DFT results

crystal	space group	theory	result
SrRh$_{6}$Sn$_{3}$Bi	P$\bar{6}$m2	PET-OMAD-S (machine-learned potential)	bulk modulus 143 GPa
V$_{5}$WFe$_{4}$	P4/mmm	DFT-PBEsol	lowest optical phonon at the zone centre (negative if imaginary) 60.07 cm⁻¹
Ti$_{2}$Pt$_{2}$InSb	I$\bar{4}$2d	LAK	hole mass (harmonic mean over directions) 0.760 m_e
GaSeF	C2/m	SCAN+rVV10	volume 19 Å³/atom
Li$_{3}$NbO$_{4}$ (lithium orthoniobate)	C2/m	DFT-PBEsol	formation energy -2.5 eV/atom
FeAlSi2	Cmcm	PBEsol+DMFT	largest lasting moment of a d shell in the paramagnet 0.085 μB; largest instantaneous moment of a d shell 1.571 μB; mass enhancement of the quasiparticles 1.162
Cs$_{2}$MoI$_{6}$	P$\bar{3}$m1	DFT-PBEsol	lowest optical phonon at the zone centre (negative if imaginary) 27.81 cm⁻¹
Ta$_{2}$VMo$_{5}$	I4/mmm	PET-MAD-S 1.6 (machine-learned potential)	volume 16 Å³/atom